γ′-tetranickel nitride (100) was studied in RPBE, where its surface energy γ equals 1.3 J/m2.
Zr5Si3C (20-21) (P6_3/mcm) was studied in r2SCAN meta-GGA, where its surface energy γ equals 2.2 J/m2.
Within r2SCAN meta-GGA, the (100) surface of NbO2Br (P4/n) is found to have a surface energy γ of 0.2 J/m2.
Within r2SCAN meta-GGA, Ni3Ga2Al (001) (P1) (treated as non-magnetic) is found to have a surface energy γ of 1.5 J/m2.
The (100) surface of Hf2TiO6 (Pbca) was studied in r2SCAN meta-GGA, where its surface energy γ equals 1.4 J/m2.
The (010) surface of Mg2CdS3 (Fdd2) was studied in r2SCAN meta-GGA, where its surface energy γ equals 0.6 J/m2.
Within r2SCAN meta-GGA, HfAl2 (114) (I4_1/amd) is found to have a surface energy γ of 1.8 J/m2.
Within r2SCAN meta-GGA, Hf2TiW3 (11-20) (P6_3/mmc) is found to have a surface energy γ of 2.8 J/m2.
Within r2SCAN meta-GGA, NiIr3Si2 (211) (P-4m2) (treated as non-magnetic) is found to have a surface energy γ of 2.3 J/m2.
Within r2SCAN+rVV10, the (100) surface of Sc3Ge6SbTe12 (P-1) is found to have a surface energy γ of 0.3 J/m2.
Within r2SCAN meta-GGA, NaNbS2 (0001) (P6_3/mmc) (terminated at a different atomic plane) (remark: may be polar) is found to have a surface energy γ of 1.1 J/m2.
Within r2SCAN meta-GGA, the (010) surface of Ca5Lu4Ge10 (Cmmm) is found to have a surface energy γ of 0.5 J/m2.
The (105) surface of SrIr2As2 (I4/mmm) was studied in r2SCAN+rVV10, where its surface energy γ equals 0.9 J/m2.
Within r2SCAN meta-GGA, Be5Se3F10 (01-15) (R-3) is found to have a surface energy γ of 0.5 J/m2.
Within r2SCAN meta-GGA, IrInSn (111) (F-43m) is found to have a surface energy γ of 0.9 J/m2.
Cs3NaCu2Te2S (010) (Cmcm) was studied in r2SCAN meta-GGA, where its surface energy γ equals 0.1 J/m2.
The (100) surface of Ir2Si (P2/m) was studied in r2SCAN meta-GGA, where its surface energy γ equals 1.8 J/m2.
Within r2SCAN+rVV10, the (010) surface of RuTeS (Pbca) is found to have a surface energy γ of 1.1 J/m2.
Within r2SCAN meta-GGA, TlAg16Ga7B8O32 (110) (I-4) (remark: perhaps lowered by a distortion) is found to have a surface energy γ of 0.8 J/m2.
Within r2SCAN meta-GGA, the (011) surface of BaTbCuTeS2 (Pnma) is found to have a surface energy γ of 0.6 J/m2.
Within r2SCAN meta-GGA, Pd5Tl3 (0001) (P-3m1) is found to have a surface energy γ of 0.8 J/m2.
LaBiAl2O6 (02-21) (R3) was studied in r2SCAN meta-GGA, where its surface energy γ equals 1.3 J/m2.
Within r2SCAN meta-GGA, the (01-12) surface of LiNbO3-type ZnSnO3 (R3c) (remark: may be polar) is found to have a surface energy γ of 1.6 J/m2.
The (0001) surface of GeSbI (R-3m) was studied in r2SCAN+D4, where its surface energy γ equals 0.1 J/m2.
Within r2SCAN+rVV10, KSrCa3Co8GaGe7 (001) (P4/nmm) is found to have a surface energy γ of 0.2 J/m2.
BaRhPdBi2 (010) (P2_1/m) was studied in r2SCAN+rVV10, where its surface energy γ equals 0.9 J/m2.
The (100) surface of ScAlO3 (scandium aluminate) (C2/m) was studied in r2SCAN meta-GGA, where its surface energy γ equals 0.7 J/m2.
ordered In0.8Ga0.2Sb0.2As0.8 (120) (I-4) was studied in r2SCAN meta-GGA, where its surface energy γ equals 0.6 J/m2.
Within r2SCAN meta-GGA, MgAu2Ga (20-21) (P6_3/mmc) is found to have a surface energy γ of 1.0 J/m2.
Within r2SCAN meta-GGA, MgIr2 (11-22) (P6_3/mmc) is found to have a surface energy γ of 2.0 J/m2.
YNi2Si2 (103) (I4/mmm) (treated as non-magnetic) was studied in r2SCAN meta-GGA, where its surface energy γ equals 1.6 J/m2.
L10 silver antimony telluride (110) was studied in r2SCAN+rVV10, where its surface energy γ equals 0.4 J/m2.